LaRu2GeP [I4mm] by optB86b-vdW -> density of states within about 0.4 eV of the Fermi energy 0.426 states/eV per atom
NbMo3Se6Te2 [P3m1], Te-site P (PTe) (site 1 of 2), 1 out of 8 by optB88-vdW -> density of states within about 0.4 eV of the Fermi energy 0.384 states/eV per atom
LaRh2CoB [P2/m] by optB88-vdW -> density of states within about 0.4 eV of the Fermi energy 0.621 states/eV per atom, spin polarization near the Fermi level -46.98 %, largest atomic spin magnetic moment 0.665 μ_B
inverse Heusler Fe2CoAl by SOGGA -> density of states within about 0.4 eV of the Fermi energy 0.829 states/eV per atom, largest atomic spin magnetic moment 2.481 μ_B
Fe2Pt5Pd5 [C2/m], Pd-site Cu (CuPd) (next to 2 Fe, 4 Pd and 6 Pt), 1 out of 15 by SOGGA11 -> density of states within about 0.4 eV of the Fermi energy 0.988 states/eV per atom, spin polarization near the Fermi level -13.75 %, cell spin magnetic moment 25.8 μ_B, largest atomic spin magnetic moment 3.170 μ_B
MoCu3Se4 [P-43m], neutral Se vacancy (VSe), 32-atom host supercell by HSE03 (remark: doubtful: the average over energy may be far from the value at the Fermi level itself, and can even change the other way) -> density of states within about 0.4 eV of the Fermi energy 0.486 states/eV per atom
Mg3RhPt2 [P-3m1], neutral Pt vacancy (VPt) (site 2 of 3), 48-atom host supercell by r2SCAN+SOC -> density of states within about 0.4 eV of the Fermi energy 0.264 states/eV per atom
Mg5Ta3N8 [R-3m], neutral antisite Mg on the Ta sublattice (MgTa), 32-atom host supercell by PBEsol -> density of states within about 0.4 eV of the Fermi energy 0.185 states/eV per atom
WIr7 [Fm-3m] by vdW-DF-C09 -> density of states within about 0.4 eV of the Fermi energy 0.735 states/eV per atom
Zr5AlSn2 [C2/c], neutral antisite Zr on the Sn sublattice (ZrSn), 32-atom host supercell by SG4 -> density of states within about 0.4 eV of the Fermi energy 0.989 states/eV per atom
D022 NbAl3 [I4/mmm], Nb-site Co (CoNb), 1 out of 9 by PBEsol -> density of states within about 0.4 eV of the Fermi energy 0.240 states/eV per atom
Sc8Ge3BiTe4 [R-3m], neutral Te vacancy (VTe) (site 2 of 2), 32-atom host supercell by LDA -> density of states within about 0.4 eV of the Fermi energy 0.412 states/eV per atom
HfRhNiZn [I-4m2], Hf-site Mo (MoHf), 1 out of 8 by TM -> density of states within about 0.4 eV of the Fermi energy 0.440 states/eV per atom
NbO [Pm-3m], Nb-site Fe (FeNb), 1 out of 12 by PBEsol -> density of states within about 0.4 eV of the Fermi energy 0.432 states/eV per atom, spin polarization near the Fermi level -5.79 %, cell spin magnetic moment 2.321 μ_B, largest atomic spin magnetic moment 2.559 μ_B
CaRuZn [C2/m] by SG4 -> density of states within about 0.4 eV of the Fermi energy 0.622 states/eV per atom
MgSc2In [Fm-3m], neutral Mg vacancy (VMg), 32-atom host supercell by PBEsol -> density of states within about 0.4 eV of the Fermi energy 0.848 states/eV per atom
WSiC2 [R3m], W-site Sb (SbW) (site 2 of 4), 25% Sb substitution by LAK -> density of states within about 0.4 eV of the Fermi energy 0.338 states/eV per atom
TaVMoC2 [R3m], neutral antisite vanadium on the Mo sublattice, 35-atom host supercell by r²SCAN -> density of states within about 0.4 eV of the Fermi energy 0.574 states/eV per atom
CoHfF6 [Fm-3m] by OFR2 -> density of states within about 0.4 eV of the Fermi energy 0.516 states/eV per atom, spin polarization near the Fermi level -100 %, largest atomic spin magnetic moment 2.718 μ_B
HfTi5In6 [Immm] by PBEsol -> density of states within about 0.4 eV of the Fermi energy 0.837 states/eV per atom
rhombohedral LaCuO3, O-site S (SO), 1 out of 24 by r2SCAN+D3(BJ)-ATM -> density of states within about 0.4 eV of the Fermi energy 0.245 states/eV per atom
HfZrTa2Te8 [P-3m1] by r2SCAN+rVV10 -> density of states within about 0.4 eV of the Fermi energy 0.434 states/eV per atom
AuCu5Sn4 [P1] by HSE06 -> density of states within about 0.4 eV of the Fermi energy 0.259 states/eV per atom
Hf15Te10Br2 [Cm], middle one of the dopant pairs by PBEsol -> density of states within about 0.4 eV of the Fermi energy 0.506 states/eV per atom
Mg2AgGa8 [P4/mmm] by r2SCAN+SOC -> density of states within about 0.4 eV of the Fermi energy 0.338 states/eV per atom
ThIrSi3 [I4mm] by HSE12 -> density of states within about 0.4 eV of the Fermi energy 0.271 states/eV per atom
Y4Sn3 [I-43d], neutral antisite Sn on the Y sublattice (SnY), 28-atom host supercell by PBEsol -> density of states within about 0.4 eV of the Fermi energy 0.518 states/eV per atom
W2TiMoTe8 [P3m1] by r2SCAN-L -> density of states within about 0.4 eV of the Fermi energy 0.255 states/eV per atom
MoReS3Se [Pmm2], Re-site Bi (BiRe) (next to 4 S and 2 Se), 1 out of 4 by HISS -> density of states within about 0.4 eV of the Fermi energy 0.181 states/eV per atom
RuCuAl6 [P2/m] by r²SCAN -> density of states within about 0.4 eV of the Fermi energy 0.393 states/eV per atom
Sr2Rh3Sn [R-3m], Bi substituting for Sn, 1 in 4 by HSE06 -> density of states within about 0.4 eV of the Fermi energy 0.400 states/eV per atom
Y4RuPt3 [P4/mmm], La substituting for Y (14-fold site), 1 in 16 by r²SCAN -> density of states within about 0.4 eV of the Fermi energy 0.416 states/eV per atom